Simulation summary

With DD-RSH-CAM, we obtain for the N interstitial in ordered Hf0.5Zr0.5O2 (space group P2_1) (chemically ordered alloy) (remark: a lower state may be missing; this method missed its lab check on levels) an E_rel (h⁺ capture at q = -1) of 1.81 eV and a peak emission energy Eem for hole capture at charge -1 (if radiative) of 1.64 eV. Calculations on the aqueous cleavage of the Ti-O bond of Ti(OH)2F-OTi(OH)3 (a cluster model of TiO2) by acid hydrolysis with H3O⁺ (3 further explicit waters, etchant at 1 mol/L, hydrolysis) with LC-ωPBE-D3(BJ)/SMD//B3LYP-D4 (remark: this method missed its lab check; the change with temperature is unreliable; the metal has fewer neighbors than in many solids, so may react far more easily than its film; the metal may hold too few waters; ωB97M-V's barriers on metals are below measured ones; forms with a further bridge, which can be much lower, were left out) yield a base-10 logarithm of the per-bond Eyring rate in s⁻¹ at 80 °C and an etchant concentration of 1 mol L⁻¹ of 6.9 and a base-10 logarithm of the per-bond Eyring rate in s⁻¹ at 160 °C and an etchant concentration of 1 mol L⁻¹ of 6.7. With harmonic transition-state theory on rev-vdW-DF2, we obtain for the reaction MoCp2Cl2* → Mo(cyclo[CCHCHCHCH])CpCl2* + H* on Mo(110) precovered with 9.1 NH per nm² (1.75 nm² surface supercell) (remark: this method missed its lab check on clean surfaces' barriers; the layer rearranges into a higher form than its reference, and a lower one may exist; an adsorbed state may be short-lived; the layer has a lower arrangement that the search missed; the barrier may be too low, as DFT didn't follow the whole path; may be too fast, as any rise to the separated fragments isn't counted) a lg(k_fwd/s⁻¹) at 200 °C of 10.4, a lg(k_fwd/s⁻¹) at 300 °C of 10.6 and a lg(k_fwd/s⁻¹) at 400 °C of 10.8. With HSE06-D3(BJ)//r²SCAN+rVV10, we obtain for the reaction Si* + WF6(g) → [1 W in Si's place, with 2 F adsorbed]* + SiF4(g) at a top Si atom (originally bonded to 4 O) on amorphous SiO2 with 1.4 free OH groups per square nanometre (surface unit cell of 1.45 nm²) (remark: not checked against measurements; a state may be metastable; another Si also takes a fifth neighbour, which the equation doesn't show; one patch of a glass that a learned potential made; the site is in a strained three-membered ring; the surface is metastable, as it has a lower form) a ΔE_rxn of the conversion of -2.30 eV. Calculations on interstitial H at the coincidence interface of C54 TiSi2(001) with N-terminated wurtzite AlN(000-1) (one solute atom per 0.79 nm², matched at 4:9 surface cells, rotated by 0.1°, AlN strained by 2.5% and 1.9%, with a the shortest axis and c the longest) with r²SCAN (remark: this method missed its lab check; an idealized interface, with no sites tried inside the AlN; on the faces it's nearly two separate defects; the conductor would break within itself first; the fracture surfaces are metastable; includes a transfer of charge that parted faces wouldn't have) yield a Rice-Wang embrittlement energy per solute atom, signed negative for embrittlers and positive for cohesion enhancers, solute ending up on the AlN fracture surface of -2.22 eV and a solute effect on work of separation, ΔW_sep per unit area, solute on the AlN cleavage surface of -0.45 J/m^2. Calculations on an O atom (in H2O, which has no bond to the surface; bonded to 2 H) of reacted H2O2 (split into H2O (with no bond to the surface) and O (on Si)) on Si(111) surface with each outermost Si atom capped by one Cl atom (adsorbed at a surface density of 0.87 × 10¹⁴ per cm²) with HSE06 ΔSCF on r²SCAN+rVV10 geometries (remark: not checked against measurements; other products may be lower) yield a BE(O 1s) − BE(O 1s of O bonded to H and O in gaseous H2O2) of -2.93 eV. Calculations on InP (F-43m) with Sc on 3.12% of the In sites (6.1×10²⁰ cm⁻³) (periodic array of neutral dopants, at the undoped r2SCAN+rVV10 lattice, no spin-orbit coupling) with HSE06 on r²SCAN geometries (remark: this method missed its lab check) yield a computed dopant-induced band-gap change ΔEg between host-derived band edges of 0.133 eV. With r²SCAN with semicore states, we obtain for an O atom (bonded to 3 In and 1 Ga at 1.95 to 2.43 Å) in amorphous oxide of In and Ga in the atomic ratio 2:1 (defect-free quenched configuration #5) (remark: such values missed their lab check; a learned potential made the glass; the sign means little, as η is near 1) a ¹⁷O quadrupole coupling C_Q (eQV_zz/h) of -2.12 MHz. With PBEsol on HSE06 geometries, we obtain for the F-Cl pair (F_i–Cl_O) in monoclinic zirconium dioxide (charge -1, spin 1/2, on the O site with 3 Zr at a mean 2.09 Å, about C1 symmetry, nucleus: F with 3 Zr at 2.14 to 2.56 Å and 1 O at 2.29 Å, part of the defect, 3.37 Å from the atom with the most spin) a spin-up minus spin-down electron count in the atom's Voronoi cell of 0.008 electrons. Calculations on a Te vacancy in cubic zinc telluride (charge-state-specific ground-state geometry) with DD-r²SCAN (remark: not checked against measurements) yield a lowest principal elastic dipole moment at charge 0 (positive sign: defect expands the lattice) of -9.2 eV, a P2 (q = 0), elastic dipole tensor eigenvalue with P1 ≤ P2 ≤ P3 (positive for expansion) of -2.4 eV and a largest principal value of the elastic dipole tensor in charge state 0 (positive for lattice expansion) of -1.6 eV. With HSE06 on r²SCAN geometries, we obtain for a Ga atom (bonded to 4 O; 3.63 Å from the defect) at an O vacancy (charge +2; the missing O was bonded to 4 Zn; nearest metals Zn at 2.2 Å, Zn at 2.5 Å, Zn at 2.6 Å, Ga at 3.3 Å and Ga at 3.6 Å) in amorphous mixed oxide of indium, gallium and zinc in the atomic proportions 1:1:2 (remark: such values missed their lab check; a learned potential made the glass) a C_Q(⁷¹Ga) of 8.8 MHz. Calculations on In on Hf's site next to interstitial H in monoclinic HfO2 (space group P21/c) (in its lowest form at each charge) with HSE (remark: not checked against measurements) yield a lowest principal elastic dipole moment at charge 0 (positive sign: defect expands the lattice) of 2.5 eV, a P2 (q = 0), elastic dipole tensor eigenvalue with P1 ≤ P2 ≤ P3 (positive for expansion) of 5.6 eV and a largest principal value of the elastic dipole tensor in charge state 0 (positive for lattice expansion) of 8.6 eV. Calculations on La on In's site in ZnInGaO4 (space group R3m) (ordered model, neutral, 1e20 defects/cm³) with r²SCAN + T-matrix and Boltzmann transport (remark: this method missed its lab check; the real, disordered material conducts heat much less well) yield a lattice contribution to the thermal conductivity in the c direction at 300 K of 15.8 W/mK. Calculations on an ordered substitutional alloy with Rh occupying 1/16 of the Ru sites in ruthenium (Ru) (space group P6_3/mmc) (neutral Ru15Rh supercell, space group P-6m2) with RPBE yield an average cell edge a reduced to the host unit cell of 2.735 angstrom and a c_avg (host-cell basis) of 4.315 angstrom. With r²SCAN, we obtain for an O atom (bonded to 1 In and 3 Zn; 3.39 Å from the defect) at interstitial H (charge +1; as a hydroxyl; nearest metals Zn at 2.2 Å, Zn at 2.5 Å, In at 2.6 Å, In at 2.6 Å and In at 2.8 Å) in amorphous oxide of In and Zn in the atomic ratio 1:2 (remark: such values missed their lab check; a learned potential made the glass) a ¹⁷O quadrupole coupling C_Q (eQV_zz/h) of 1.85 MHz and an EFG tensor asymmetry of 0.60. With ωB97M-V//r²SCAN+rVV10, we obtain for the reaction Hf(HCOO)4* → Hf(HCOO)4(g) at the added Hf atom (originally bonded to 6 F) on HfF4(100) with one added HfF4 unit (1.52 nm² cell) (remark: not checked against measurements) an E_des(etch product) of 3.89 eV. With r²SCAN-D4/SMD//B3LYP-D4, we obtain for H2PO4⁻-induced splitting of WO2(OH)-OWO2OH (WO3 model cluster) at its W–O bond under aqueous conditions (extra explicit waters: 3, etchant: 1 M, path: new group binds to the metal first) (remark: this method missed its lab check; includes the metal's uptake of water; the metal may hold too few waters; forms with a further bridge, which can be much lower, were left out) a free energy of the product complex with respect to the isolated reactants at 25 °C of -61.4 kJ/mol. Calculations on an H atom (neighbours Zn at 1.67 Å (which has 3 O), Zn at 1.74 Å (2 O); nearest O at 2.88 and 2.91 Å) at an O vacancy holding two H (charge 0; as two H on metals; the missing O was bonded to 4 Zn; nearest metals Zn at 1.7 Å, Zn at 2.0 Å, Zn at 2.5 Å, Zn at 3.1 Å and Zn at 3.4 Å) in amorphous oxide of In and Zn in the atomic ratio 1:3 with r²SCAN (remark: such values missed their lab check, which had only other elements; a learned potential made the glass; includes a lasting rearrangement of the glass) yield a ²H QCC (C_Q) of 0.044 MHz and an EFG tensor asymmetry of 0.83. Calculations on a single Mg_Ni substitutional defect in the first atomic layer of ferromagnetic Ni(111) with BEEF-vdW on rescaled rev-vdW-DF2 geometries (remark: the same calculation in rev-vdW-DF2 missed its lab check on pure metals) yield an energy to replace one nickel atom with magnesium, using solid magnesium and ferromagnetic solid nickel as reservoirs of -0.87 eV and an energy change on moving the impurity to this site from an equivalent site 4.0 Å below the surface of -0.72 eV. Calculations on an O atom (bonded to 4 In; 2.73 Å from the defect) at interstitial H (charge -1; as H on metal; nearest metals In at 1.9 Å, In at 1.9 Å, In at 3.1 Å, In at 3.3 Å and Zn at 3.4 Å) in amorphous In-Zn oxide (In:Zn = 5:1) with r²SCAN (remark: such values missed their lab check; a learned potential made the glass; usually not the lowest form at this charge) yield a ¹⁷O quadrupole coupling C_Q (eQV_zz/h) of 1.85 MHz and an EFG tensor asymmetry of 0.89. With r²SCAN, we obtain for the Mn interstitial in TaTiN2 (space group I4_1/amd) (chemically ordered alloy) a QTAIM atomic charge q(Mn) of 0.34 e, a local magnetic moment on Mn of 0 μB, a defect relaxation volume of 16.8 Å³, a d_min(Mn-N) of 1.86 angstrom and a d_min(Mn-Ti) of 1.95 angstrom. With rev-vdW-DF2, we obtain for the reaction Cu(dmap)2* → Cu(dmap)* + dmap* on Al-terminated θ-CuAl2(001) precovered with 10.9 O per nm² (1.83 nm² cell, dmap: 1-dimethylamino-2-propoxide) (remark: this method missed its lab check on clean surfaces' barriers; the surface itself rearranges; the layer rearranges into a higher form than its reference, and a lower one may exist; an adsorbed state may be short-lived; it may split as it lands; the layer has a lower arrangement that the search missed) a reaction barrier measured from the adsorbed reactant of 0.29 eV. Calculations on a shorted metal-insulator-metal capacitor with RuAl(110) electrodes and a wurtzite AlN(0001) dielectric (8 cation planes thick, CsCl-type RuAl strained to fit the film, abrupt single-domain model, polarized from bottom to top, with one N moved from the film's outermost layer into the electrode at the bottom interface, one per 83 Å², neutral cell, planes counted from the interface that the polarization points away from) with r²SCAN+rVV10 (remark: not checked against measurements; the electrode is strained by up to 6.2%) yield an average Bader charge of the cations in cation plane 1 of 2.33 e, an average Bader charge of the cations in cation plane 2 of 2.40 e, an average Bader charge of the cations in cation plane 3 of 2.40 e, an average Bader charge of the cations in cation plane 4 of 2.40 e, an average Bader charge of the cations in cation plane 5 of 2.40 e and an average Bader charge of the cations in cation plane 6 of 2.40 e. Calculations on one He atom in SnO2 in non-crystalline form (most stable site in a single supercell, center 2.7 Å from the nearest unperturbed host atom, shortest guest–host distance d(He–O) = 2.71 Å) with PBE0-D3(BJ) on r²SCAN+rVV10 geometries (remark: not checked against measurements; a learned potential made the glass) yield an insertion energy (from the gas phase, negative when bound) of -0.02 eV.